First-principles data

| Compound | System | Theory | Remark | Result |
|---|---|---|---|---|
| (110)-oriented silicon in which every top surface atom carries one H atom | etch step (*Si)(*SiH)2SiH + HBr(g) → (*Si)(*SiH)SiHBr + *SiH2 (HBr breaking the Si-Si chain bond), simulation cell of 1.25 nm² | transition-state theory on HSE06-D3(BJ)//r2SCAN+rVV10 with a CCSD(T) cluster correction | r2SCAN+rVV10 missed its lab check on barriers | base-10 logarithm of the reaction rate in s⁻¹ per unoccupied site, starting from the gaseous reactant at 1 Torr and 25 °C -26.0; base-10 logarithm of the reaction rate in s⁻¹ per unoccupied site, starting from the gaseous reactant at 1 Torr and 250 °C -13.5; base-10 logarithm of the reaction rate in s⁻¹ per unoccupied site, starting from the gaseous reactant at 1 Torr and 600 °C -6.7; log10 of the rate constant in s⁻¹ for reaction from the adsorbed state at 25 °C -18.9 |
| Si(001)-(2×1):H surface, apart from the reacting sites | reaction SiCl4(g) → SiCl3* + Cl* (dissociative adsorption; SiCl3 goes to the Ge atom and Cl to the Si atom) at the two atoms of one dimer (bare Si and bare Ge), A = 2.36 nm² per surface cell | transition-state theory on rev-vdW-DF2//r2SCAN+rVV10 | r2SCAN+rVV10 missed its lab check on barriers | log₁₀ of the rate of crossing the barrier from the gas, per free site, in s⁻¹, at p = 1 Torr and T = 400 °C 1.0; log₁₀ of the rate of crossing the barrier from the gas, per free site, in s⁻¹, at p = 1 Torr and T = 600 °C 1.2; log₁₀ of the rate of crossing the barrier from the gas, per free site, in s⁻¹, at p = 1 Torr and T = 800 °C 1.4; log₁₀ of the rate of crossing the barrier from the gas, per free site, in s⁻¹, at p = 1 Torr and T = 1000 °C 1.5; log10 of the rate constant in s⁻¹ from the adsorbed state at 400 °C 9.1; log10 of the rate constant in s⁻¹ from the adsorbed state at 600 °C 9.8 |
| amorphous SiO2 with 4.1 OH per nm² | reaction O-H* + Si2Cl6 → O-Si(SiCl3)Cl2* + HCl (first ligand exchange; SiCl3 = trichlorosilyl), 1.45 nm² cell | transition-state theory on r2SCAN+rVV10 | this method missed its lab check on barriers; one patch of a glass that a learned potential made | log₁₀ of the rate of crossing the barrier from the gas, per free site, in s⁻¹, at p = 1 Torr and T = 100 °C -2.5; log₁₀ of the rate of crossing the barrier from the gas, per free site, in s⁻¹, at p = 1 Torr and T = 200 °C -2.2; log₁₀ of the rate of crossing the barrier from the gas, per free site, in s⁻¹, at p = 1 Torr and T = 300 °C -1.9; log₁₀ of the rate of crossing the barrier from the gas, per free site, in s⁻¹, at p = 1 Torr and T = 400 °C -1.7; log10 of the rate constant in s⁻¹ from the adsorbed state at 100 °C 0.1; log10 of the rate constant in s⁻¹ from the adsorbed state at 200 °C 2.5 |
| (000-1)-oriented 4H-SiC in which every outermost carbon atom carries one hydrogen atom | etch step (*Si)3CH + H2O(g) → (*Si)3C(OH) + H2(g) (H2O replacing H), simulation cell of 0.98 nm² | transition-state theory on HSE06-D3(BJ)//r2SCAN+rVV10 with a ωB97M-V cluster correction | r2SCAN+rVV10 missed its lab check on barriers; a lower path may exist; on the hexagonally stacked one of this polytype's two terraces | base-10 logarithm of the reaction rate in s⁻¹ per unoccupied site, starting from the gaseous reactant at 1 Torr and 25 °C -74.2; base-10 logarithm of the reaction rate in s⁻¹ per unoccupied site, starting from the gaseous reactant at 1 Torr and 250 °C -41.1; base-10 logarithm of the reaction rate in s⁻¹ per unoccupied site, starting from the gaseous reactant at 1 Torr and 600 °C -23.3; log10 of the rate constant in s⁻¹ for reaction from the adsorbed state at 25 °C -68.1 |
| fluorine-terminated m-HfO2(-111) with a F surface density of 18.3 nm⁻² | ligand transfer F* + BBr3 → Br* + BFBr2, which hands Br to a top Hf atom (originally bonded to 5 F and 3 O), surface area of 1.31 nm² per cell | transition-state theory on ωB97M-V//r2SCAN+rVV10 | r2SCAN+rVV10 missed its lab check on barriers; a lower path may exist; a surface atom is also pulled from its site; the starting site has a lower form; the surface is metastable, as it has a lower form | log10 of the rate per vacant site in s⁻¹ for barrier crossing from the gas phase, 1 Torr and 150 °C -5.2; log10 of the rate per vacant site in s⁻¹ for barrier crossing from the gas phase, 1 Torr and 250 °C -4.0; log10 of the rate per vacant site in s⁻¹ for barrier crossing from the gas phase, 1 Torr and 350 °C -3.2; log10 of the rate constant (s⁻¹) from the adsorbed state at 150 °C 1.3; log10 of the rate constant (s⁻¹) from the adsorbed state at 250 °C 3.4; log10 of the rate constant (s⁻¹) from the adsorbed state at 350 °C 4.8 |
| amorphous Si3N4 with 4.3 NH2 and 4.3 NH per nm² | etch step (*N)3Si(OH) + H2O(g) → (*N)2Si(OH)2 + *NH (H2O breaking the Si-N back bond, with a neighbouring group of the surface as the proton's relay), at the Si that starts bonded to O at 1.65, N at 1.74, N at 1.75 and N at 1.77 Å, whose 1.75 Å bond breaks, 1.16 nm² cell | transition-state theory on r2SCAN+rVV10 | this method missed its lab check on barriers; its edge-sharing tetrahedra may be unusually reactive; one patch of a glass that a learned potential made; one site of one small amorphous model; the surface is metastable, as it has a lower form | base-10 logarithm of the reaction rate in s⁻¹ per unoccupied site, starting from the gaseous reactant at 1 Torr and 25 °C -24.5; base-10 logarithm of the reaction rate in s⁻¹ per unoccupied site, starting from the gaseous reactant at 1 Torr and 250 °C -13.3; base-10 logarithm of the reaction rate in s⁻¹ per unoccupied site, starting from the gaseous reactant at 1 Torr and 600 °C -7.2; log10 of the rate constant in s⁻¹ for reaction from the adsorbed state at 25 °C -23.0; log10 of the rate constant in s⁻¹ for reaction from the adsorbed state at 250 °C -7.9; log10 of the rate constant in s⁻¹ for reaction from the adsorbed state at 600 °C 0.2 |
| Ge(110), with one H on each top Ge atom | etch step (*Ge)(*GeH)2GeH + HBr(g) → (*Ge)(*GeH)GeHBr + *GeH2 (HBr breaking the Ge-Ge chain bond), 1.36 nm² cell | transition-state theory on rev-vdW-DF2//r2SCAN+rVV10 | r2SCAN+rVV10 missed its lab check on barriers | base-10 logarithm of the reaction rate in s⁻¹ per unoccupied site, starting from the gaseous reactant at 1 Torr and 25 °C -20.2; base-10 logarithm of the reaction rate in s⁻¹ per unoccupied site, starting from the gaseous reactant at 1 Torr and 250 °C -10.1; base-10 logarithm of the reaction rate in s⁻¹ per unoccupied site, starting from the gaseous reactant at 1 Torr and 600 °C -4.6; log10 of the rate constant in s⁻¹ for reaction from the adsorbed state at 25 °C -13.4; log10 of the rate constant in s⁻¹ for reaction from the adsorbed state at 250 °C -2.3 |
| clean silicon (001) surface with a 2×1 reconstruction | reaction AsH3(g) → AsH2* + H* (dissociative adsorption; AsH2 goes to the Si atom and H to the P atom) at the two atoms of one dimer (bare Si and bare P), A = 2.36 nm² per surface cell | transition-state theory on r2SCAN+rVV10 | this method missed its lab check on barriers | log₁₀ of the rate of crossing the barrier from the gas, per free site, in s⁻¹, at p = 1 Torr and T = 400 °C 2.3; log₁₀ of the rate of crossing the barrier from the gas, per free site, in s⁻¹, at p = 1 Torr and T = 600 °C 2.5; log₁₀ of the rate of crossing the barrier from the gas, per free site, in s⁻¹, at p = 1 Torr and T = 800 °C 2.6; log₁₀ of the rate of crossing the barrier from the gas, per free site, in s⁻¹, at p = 1 Torr and T = 1000 °C 2.7 |
| YF3(010) | ligand transfer F* + SiHCl(CH3)2 → Cl* + SiHF(CH3)2, which hands Cl to a top Y atom (originally bonded to 8 F), 1.66 nm² cell | transition-state theory on RPBE//r2SCAN+rVV10 | r2SCAN+rVV10 missed its lab check on barriers; this method's largest rise lies between other states | log10 of the rate per vacant site in s⁻¹ for barrier crossing from the gas phase, 1 Torr and 150 °C -15.8; log10 of the rate per vacant site in s⁻¹ for barrier crossing from the gas phase, 1 Torr and 250 °C -12.7; log10 of the rate per vacant site in s⁻¹ for barrier crossing from the gas phase, 1 Torr and 350 °C -10.6 |
| bare Pt(111) | etch step CH3Cl(g) → CH3 (on 1 Pt) + Cl (on 3 Pt) (CH3Cl breaking its C-Cl bond), 1.07 nm² cell | transition-state theory on rev-vdW-DF2//r2SCAN+rVV10 | not checked against measurements; its electronic state is in doubt | log10 of the rate per vacant site in s⁻¹ for barrier crossing from the gas phase, 1 Torr and 25 °C -10.4; log10 of the rate per vacant site in s⁻¹ for barrier crossing from the gas phase, 1 Torr and 250 °C -4.9; log10 of the rate per vacant site in s⁻¹ for barrier crossing from the gas phase, 1 Torr and 600 °C -1.7; log10 of the rate constant (s⁻¹) from the adsorbed state at 25 °C -7.6; log10 of the rate constant (s⁻¹) from the adsorbed state at 250 °C 0.9; log10 of the rate constant (s⁻¹) from the adsorbed state at 600 °C 5.5 |